| Crystal | Symmetry | Method | Remark | Conduction-band effective mass [mₑ] |
|---|---|---|---|---|
| O6PbSr2Ti | Amm2 | PBE | doubtful | 0.81 |